[r²SCAN-D4//ωB97X-D3(BJ)] the gas-phase dissociative ionization e⁻ + ZnCl(OH) → Zn(OH)⁺ + Cl + 2 e⁻ (remark: not checked against measurements): thermodynamic energy threshold E_thr at 0 K = 13.31 eV
[CCSD(T)//ωB97X-D3(BJ)] gas-phase dissociative ionization e⁻ + BCl2(OiPr) → BCl2⁺ + OiPr + 2 e⁻ (remark: not checked against measurements): thermodynamic energy threshold E_thr at 0 K = 13.31 eV
[B2GP-PLYP-D3(BJ)//ωB97X-D3(BJ)] the gas-phase dissociative electron attachment e⁻ + HfCp2(OMe)2 → HfCp2(OMe) + OCH3⁻ (remark: not checked against measurements): thermodynamic energy threshold E_thr at 0 K = 2.91 eV
[r²SCAN-D4//ωB97X-D3(BJ)] gas-phase electron-impact dissociative ionization CFBr₂ + e⁻ → F⁺ + CBr₂ + 2e⁻ (remark: not checked against measurements): thermodynamic energy threshold E_thr at 0 K = 21.93 eV
[CCSD(T)//ωB97X-D3(BJ)] gas-phase ion-pair formation e⁻ + NbMe2 → NbMe⁺ + CH3⁻ + e⁻ (remark: not checked against measurements): thermodynamic energy threshold E_thr at 0 K = 9.47 eV
[r²SCAN-D4//ωB97X-D3(BJ)] gas-phase dissociative electron attachment e⁻ + Se(NH2)(OiPr) → Se(NH2)⁻ + OiPr (remark: not checked against measurements): thermodynamic energy threshold E_thr at 0 K = 0.84 eV
[B2GP-PLYP-D3(BJ)//ωB97X-D3(BJ)] the gas-phase dissociative electron attachment e⁻ + SnF(NH2) → Sn(NH2) + F⁻ (remark: not checked against measurements): thermodynamic energy threshold E_thr at 0 K = 1.86 eV
[r²SCAN-D4//ωB97X-D3(BJ)] the gas-phase ion-pair formation e⁻ + Ti(SiCl3)Cl3 → Ti(SiCl3)Cl2⁺ + Cl⁻ + e⁻ (remark: not checked against measurements; a ground state's spin is unsure): thermodynamic energy threshold E_thr at 0 K = 8.08 eV
[ωB97M-V//ωB97X-D3(BJ)] gas-phase dissociative ionization e⁻ + SiHEt → SiH + C2H5⁺ + 2 e⁻ (remark: not checked against measurements): thermodynamic energy threshold E_thr at 0 K = 11.00 eV
[ωB97M-V//ωB97X-D3(BJ)] the gas-phase dissociative ionization e⁻ + CBrI → CBr⁺ + I + 2 e⁻: thermodynamic energy threshold E_thr at 0 K = 10.60 eV
[PBE0-D3(BJ)//ωB97X-D3(BJ)] gas-phase ion-pair formation e⁻ + PCl2(NEt2) → PCl(NEt2)⁺ + Cl⁻ + e⁻ (remark: not checked against measurements): thermodynamic energy threshold E_thr at 0 K = 6.46 eV
[r²SCAN-D4//ωB97X-D3(BJ)] the gas-phase ion-pair formation e⁻ + Si(CF3)F2 → SiF2⁻ + CF3⁺ + e⁻ (remark: not checked against measurements): thermodynamic energy threshold E_thr at 0 K = 10.19 eV